Calculated properties

Crystal & Symmetry & Case & Functional & Result \\
\hline
Li$_{2}$NbOsS$_{6}$ & R3 & - & SevenNet-0 (machine-learned potential) & lowest optical phonon at the zone centre (negative if imaginary) 67.94 cm⁻¹ \\
Zn$_{2}$ScAl$_{3}$O$_{8}$ & R-3m & - & PBEsol & lowest optical phonon at the zone centre (negative if imaginary) 166.4 cm⁻¹; mean electronic relative permittivity 3.791; long-wavelength refractive index (mean over directions) 1.947; birefringence (extraordinary less ordinary index) 0.076 \\
wurtzite indium monophosphide & - & at 1.5 GPa & PBE & lowest optical phonon at the zone centre (negative if imaginary) 52.41 cm⁻¹ \\
sodium lutetium sulfide & R-3m & +1.2% shear strain between [1-100] and [11-20] & PET-OMat-S (machine-learned potential) & lowest optical phonon at the zone centre (negative if imaginary) 111.8 cm⁻¹ \\
Tl$_{3}$ClBr$_{2}$ & P-6m2 & +2.4% biaxial strain in the (0001) plane, other dimensions held & PBE & lowest optical phonon at the zone centre (negative if imaginary) 12.60 cm⁻¹ \\
lutetium orthotantalate & P2$_{1}$ & - & MACE-MPA-0 (machine-learned potential) & lowest optical phonon at the zone centre (negative if imaginary) 98.72 cm⁻¹ \\
wurtzite aluminium arsenide & P6$_{3}$mc & on the lattice of GaAs & PET-OMAD-S+D3(BJ) (machine-learned potential) & lowest optical phonon at the zone centre (negative if imaginary) 54.17 cm⁻¹ \\
NbWV$_{2}$Ge$_{8}$ & Pmmm & - & PET-OMAD-S (machine-learned potential) & lowest optical phonon at the zone centre (negative if imaginary) 110.2 cm⁻¹ \\
Sn$_{3}$ZnO$_{4}$ & Pmm2 & -1.5% biaxial strain in the (001) plane & PBE+D3(BJ) & lowest optical phonon at the zone centre (negative if imaginary) 61.88 cm⁻¹; mean electronic relative permittivity 7.725; long-wavelength refractive index (mean over directions) 2.779 \\
Zr$_{2}$CN & P4/mmm & +0.75% uniaxial strain along [100] & vdW-DF-cx & lowest optical phonon at the zone centre (negative if imaginary) 214.9 cm⁻¹ \\
Fe$_{7}$Co & Immm & - & MEAM (force field) & lowest optical phonon at the zone centre (negative if imaginary) 70.15 cm⁻¹ \\
ScAl$_{2}$Sb$_{3}$ & P-6m2 & - & MACE-MPA-0 (machine-learned potential) & lowest optical phonon at the zone centre (negative if imaginary) 62.71 cm⁻¹ \\
cubic Tl2RbBiI6 & Fm-3m, #225 & - & PBEsol & lowest optical phonon at the zone centre (negative if imaginary) -40.13 cm⁻¹ \\
SiGe & P-3m1 & -1.5% uniaxial strain along [0001] & Tersoff (force field) & lowest optical phonon at the zone centre (negative if imaginary) 82.80 cm⁻¹ \\
Sr$_{2}$GaNbO$_{6}$ & P4/mmm & - & PBEsol & lowest optical phonon at the zone centre (negative if imaginary) -50.98 cm⁻¹ \\
MgHgO$_{2}$ & P3m1 & - & PET-OMat-S (machine-learned potential) & lowest optical phonon at the zone centre (negative if imaginary) 58.73 cm⁻¹ \\
vanadium(IV) sulfide & - & ultrathin sheet & LDA & lowest optical phonon at the zone centre (negative if imaginary) 253.2 cm⁻¹ \\
Cu$_{3}$PAs & Cmme & - & PET-MAD-S 1.6 (machine-learned potential) & lowest optical phonon at the zone centre (negative if imaginary) 60.39 cm⁻¹ \\
BaCdC$_{2}$O$_{6}$ & R-3m & - & PBEsol+D3(BJ) & lowest optical phonon at the zone centre (negative if imaginary) -92.87 cm⁻¹ \\
WMoO$_{4}$ & P-6m2 & -3% biaxial strain in the (0001) plane, other dimensions held & PET-OMat-S+D3(BJ) (machine-learned potential) & lowest optical phonon at the zone centre (negative if imaginary) 26.99 cm⁻¹ \\
HgZnSSe & R3m & - & PET-OMAD-S (machine-learned potential) & lowest optical phonon at the zone centre (negative if imaginary) 15.25 cm⁻¹ \\
L12 TiZn$_{3}$ & Pm-3m & - & PBEsol & lowest optical phonon at the zone centre (negative if imaginary) 146.6 cm⁻¹ \\
HfZrTi2N4 & Pmmm & - & PBEsol & lowest optical phonon at the zone centre (negative if imaginary) 119.1 cm⁻¹ \\
In2Ga2SSe3 & P3m1 & +2% biaxial strain in the (0001) plane & PBE+D3(BJ) & lowest optical phonon at the zone centre (negative if imaginary) 20.60 cm⁻¹ \\